First-principles data

Hg4Zn3Te7 [Cm, monoclinic], In dopant on a Hg site (site 4 of 4), 1 in 12 | vdW-DF3-opt1 | calculated energy gap between occupied and unoccupied states: 0.000 eV
Na2PdCl6 [R-3, rhombohedral] | rVV10 | bulk modulus K: 22 GPa
ZrMoSe4 [Cm], sheet, 1 layer | HSE06+D3(BJ) | ionization energy: 6.3 eV
Ga2SeTe2 [Cc], (010) surface, 10.5 Å film | PET-MAD-S 1.6 (machine-learned potential) | E_surf: 0.5 J m⁻²
Ca3Ag6Sn5Si [Fmm2, orthorhombic] | PBEsol | density of electronic states g(E) within roughly 0.4 eV on either side of the Fermi level: 0.342 states/eV per atom | alloy formation enthalpy from the I4/mmm parent compounds CaAg2Si2 and CaAg2Sn2: 8.715 meV/atom
TaMnNi3Rh3 [Amm2, orthorhombic] | r²SCAN | average distance from Ni to its 12 nearest neighbors: 2.637 Å
MnAu4Ag(101) [P4/mmm, tetragonal], 9.4 Å film | HSE06 (remark: not the ground state) | WF: 4.6 eV
Mg8AuAl2 [Immm, orthorhombic] | OFR2 | calculated band gap: 0.0 eV
Sn2Ge4SeTe5 [Pm, monoclinic], Ga dopant on a Ge site (next to 6 Te), 1 in 8 | HSE06 | calculated energy gap between occupied and unoccupied states: 0.000 eV
La2FeGe4(110) [Amm2, orthorhombic], 7.6 Å film | PBEsol (remark: doubtful) | E_surf: 1.2 J m⁻²
MgScAu4Zn2 [R-3m, rhombohedral], neutral Au-on-Zn antisite, 32-atom cell | r²SCAN | density of electronic states g(E) within roughly 0.4 eV on either side of the Fermi level: 0.322 states/eV per atom
MoAl5 [C2/c], Ag substituting for Al (next to 10 Al and 2 Mo), 1 in 30 | r2SCAN+D3(BJ)-ATM | density of electronic states g(E) within roughly 0.4 eV on either side of the Fermi level: 0.191 states/eV per atom
Nb4AgSnC2 [P-6m2, hexagonal], neutral Ag-on-Sn antisite, 32-atom cell, from the pure elements | HSE06 (remark: doubtful: it includes the strain energy of another functional's geometry) | E_f: 0.0 eV
InGa2B2N5 [P1] | r2SCAN+rVV10 (remark: doubtful: it includes the strain energy of another functional's geometry) | alloy formation enthalpy from the Cm parent compounds InGa4N5 and InB4N5: 95.89 meV/atom
tetragonal SiS2, Fe dopant on a Si site, 12.5% Fe | vdW-DF2 | total spin moment per cell: 4 μ_B | maximum local spin moment: 2.832 μ_B
Ba2TlPCl2 [P-6m2, hexagonal] | r²SCAN | E_f: -1.6 eV per atom
Ag3Al5 [P-4m2, tetragonal], Cd dopant on an Ag site (next to 4 Ag and 8 Al), 1 in 12 | mBEEF | density of electronic states g(E) within roughly 0.4 eV on either side of the Fermi level: 0.359 states/eV per atom
Ca3ZnCd3 [Imm2, orthorhombic] | PBEsol | density of electronic states g(E) within roughly 0.4 eV on either side of the Fermi level: 0.656 states/eV per atom | G_VRH: 17.00 GPa | Young's modulus (Voigt–Reuss–Hill average): 43.99 GPa | frequency of the highest optical mode at Γ in the computed cell: 184.3 cm-1 | alloy formation enthalpy from the Immm parent compounds Ca3Zn4 and Ca3Cd4: 1.658 meV/atom | Hill-averaged Poisson ratio: 0.293
Zr2Ru3NiSiGe2 [Pm, monoclinic] | PBEsol | density of electronic states g(E) within roughly 0.4 eV on either side of the Fermi level: 0.639 states/eV per atom | G_VRH: 60.16 GPa | Young's modulus (Voigt–Reuss–Hill average): 163.6 GPa | frequency of the highest optical mode at Γ in the computed cell: 409.2 cm-1 | Hill-averaged Poisson ratio: 0.360 | isotropic aggregate VP: 5.599 km s⁻¹
Si5C [P2/m, monoclinic] | WC | density of electronic states g(E) within roughly 0.4 eV on either side of the Fermi level: 0.112 states/eV per atom
Ta4W4Mo3(100) [C2/m, monoclinic], 14.3 Å film | HSE06 | WF: 3.8 eV
In2Al [Fddd, orthorhombic] | LDA | density of electronic states g(E) within roughly 0.4 eV on either side of the Fermi level: 0.445 states/eV per atom
Sr2OsO6 [P-3, trigonal], Y dopant on a Sr site, 1 in 6 | WC (remark: doubtful: it includes the strain energy of another functional's geometry) | energy of substitution: -1.5 eV
Ni3In [P63/mmc, hexagonal], As dopant on a Ni site, 1 in 18 | HISS (remark: doubtful) | total spin moment per cell: 11.59 μ_B